{"compound": "hexagonal ScPtNiGa(112̄0)", "space_group": "#186", "system": "d_slab = 10.4 Å", "method": "r2SCAN meta-GGA", "work function [eV]": 4.28}
{"compound": "tetragonal LaRu₂Sb₂(101)", "space_group": "#139", "system": "d_slab = 12.3 Å", "method": "r2SCAN meta-GGA", "work function [eV]": 4.54}
{"compound": "YCuP", "system": "slab model of the (112̄0) surface, thickness ≈ 8 Å, indices referred to the ordered cell", "method": "r2SCAN meta-GGA", "work function [eV]": 3.94}
{"compound": "monoclinic Ag₇Cu₂(100)", "space_group": "#12", "system": "d_slab = 8.6 Å", "method": "BEEF-vdW", "work function [eV]": 4.47}
{"compound": "tetragonal Ru₂AlSi(110)", "space_group": "#123", "system": "d_slab = 4.1 Å", "method": "MS-B86bl", "work function [eV]": 4.59}
{"compound": "Sr8Ag", "space_group": "I4/mmm", "system": "(100) surface, 6.8 Å film", "method": "HSE06 hybrid DFT", "work function [eV]": 2.72}
{"compound": "tetragonal CeNi₂As₂(100)", "space_group": "#129", "system": "d_slab = 6.3 Å", "method": "r2SCAN meta-GGA", "work function [eV]": 4.01}
{"compound": "Ir₆NiGa₅", "system": "slab model of the (001) surface, film thickness ~13 Å, {110}-oriented with respect to the parent cubic axes, In in place of the outermost Ga", "method": "GGA-PBEsol", "work function [eV]": 4.71}
{"compound": "monoclinic NbTi₂Sn₂S₁₀", "space_group": "#12", "system": "two-dimensional (2D) nanosheet, number of layers: 1", "method": "MVS", "work function [eV]": 6.01}
{"compound": "ScAu8Ag2", "space_group": "C2/m", "system": "(100) surface, 7.1 Å film", "method": "r2SCAN meta-GGA", "work function [eV]": 4.30}
{"compound": "orthorhombic TiCoNi₂Al₂(010)", "space_group": "#65", "system": "d_slab = 6.2 Å", "method": "HISS", "work function [eV]": 5.18}
{"compound": "CoPd", "system": "slab model of the (0001) surface, film thickness ~8 Å, {111}-oriented with respect to the parent cubic axes, Ag in place of the outermost Pd", "method": "DFT-LDA", "work function [eV]": 4.99}
{"compound": "monoclinic SrAu₃Si₂(100)", "space_group": "#12", "system": "d_slab = 21.9 Å", "method": "HISS", "remark": "doubtful", "work function [eV]": 3.71}
{"compound": "orthorhombic YNiGeSi(001)", "space_group": "#63", "system": "d_slab = 8.0 Å", "method": "GGA-PBEsol", "work function [eV]": 4.19}
{"compound": "cubic PdHg(001)", "space_group": "#198", "system": "d_slab = 13.0 Å", "method": "HSEsol+SOC", "work function [eV]": 4.58}
{"compound": "orthorhombic Fe₅Pt₂PdNi₂(110)", "space_group": "#47", "system": "d_slab = 4.3 Å", "method": "HSE12s", "work function [eV]": 4.54}